First-principles data

Within harmonic transition-state theory on RPBE//rev-vdW-DF2, the reaction CH3CHCHC* → CH2CHCHC* + H* on Si-terminated C49-TiSi2(021) (axes a < c < b) is found to have a log10 of the forward rate coefficient in s⁻¹ at 200 °C of 0.4, a log10 of the forward rate coefficient in s⁻¹ at 300 °C of 2.6, a log10 of the forward rate coefficient in s⁻¹ at 400 °C of 4.2 and a log10 of the backward rate constant in site⁻¹ s⁻¹ at 300 °C and unit coverages of 4.5.
Within LC-ωPBE-D3(BJ)/SMD//B3LYP-D4, the aqueous cleavage of the Zn-O bond of Zn(OH)(H2O)2-OIn(OH)2(H2O) (a cluster model of an oxide of In, Ga, Zn or Sn, such as IGZO or ITO) by oxalic acid (3 further explicit waters, etchant at 1 mol/L, a path on which the metal first binds the new group) (remark: this method missed its lab check; the change with temperature is unreliable; rough, as its top isn't a saddle; the metal has fewer neighbors than in many solids, so may react far more easily than its film; the metal may hold too few waters; ωB97M-V's barriers on metals are below measured ones; forms with a further bridge, which can be much lower, were left out) is found to have a log10 k (Eyring, per bond, k in s⁻¹, 80 °C, 1 M etchant) of 7.4.
the asymmetric 52.2° grain boundary (3 -4 0)/(2 -11 10) (Σ75) in fcc Au was studied in PBEsol + Landauer transport (remark: the same calculation in r2SCAN missed its lab check; may depend on the cell's size; may not be converged), where its resistance-area product equals 0.265 fΩ m², its mean electron reflection probability equals 19.2 % and its conductance per area from the Landauer formula equals 0.7244 ×10¹⁵ S/m².
the gas-phase reaction SiH(NMe2)3 → SiH2(NMe2)2 + MeN=CH2 was studied in transition-state theory on r²SCAN-D4//PBE0-D3(BJ) (remark: not checked against measurements), where its log10 k∞ (s⁻¹) at 200 °C equals -19.8, its log10 k∞ (s⁻¹) at 300 °C equals -14.0 and its log10 k∞ (s⁻¹) at 400 °C equals -10.0.
Within ωB97X-D3(BJ), gaseous BeBr2⁺ (doublet, cation of: beryllium dibromide) is found to have a harmonic frequency ω_1 (of 4 modes, lowest first) of 80 cm⁻¹, a harmonic frequency ω_2 (of 4 modes, lowest first) of 129 cm⁻¹, a harmonic frequency ω_3 (of 4 modes, lowest first) of 180 cm⁻¹ and a harmonic frequency ω_4 (of 4 modes, lowest first) of 754 cm⁻¹.
Within r²SCAN+rVV10, the reaction C5H9O2* + H* → C4H10 + CO2* at a full inhibitor layer of pivalic acid (bound by tBuCOOH + NH2* → C5H9O2* + NH3; 3.4 per nm²) on a-Si3N4 slab terminated by NH2 (4.3 nm⁻²) and NH (4.3 nm⁻²) (1.16 nm² cell) (remark: this method missed its lab check on layers' densities and losses; a higher saddle may lie on the way; an unconfirmed saddle; its edge-sharing tetrahedra may be unusually reactive; one patch of a glass that a learned potential made; the product isn't quite the equation's; the saddle may be that of another motion; the slab has a lower form) is found to have an Ea of 4.20 eV.
An O atom (bonded to 1 In, 1 Ga and 1 Zn; to 1 In, 2 Ga and 1 Zn without the defect; 1.59 Å from the defect) at interstitial H (charge +1; as a hydroxyl; nearest metals Ga at 2.5 Å, Zn at 2.6 Å, In at 2.7 Å, Zn at 2.8 Å and In at 3.0 Å) in a-In–Ga–Zn–O with cation ratio In:Ga:Zn = 2:1:1 was studied in HSE06 on r²SCAN geometries (remark: such values missed their lab check; a learned potential made the glass; includes a lasting rearrangement of the glass), where its nuclear quadrupole coupling constant C_Q of ¹⁷O equals -3.25 MHz.
Ta3AlC2 MAX phase was studied in PBEsol + Boltzmann transport (remark: the same calculation in r2SCAN missed its lab check), where its a-axis phonon-limited resistivity at 373 K equals 29.0 μΩ·cm, its ρc(373 K), phonon-limited equals 43.0 μΩ·cm and its ρph,avg at 373 K (average over directions) equals 32.6 μΩ·cm.